crystal; symmetry; functional; longest O bond length in the first coordination shell [Å]
SrNbNO2; Ima2; HSE06; 2.011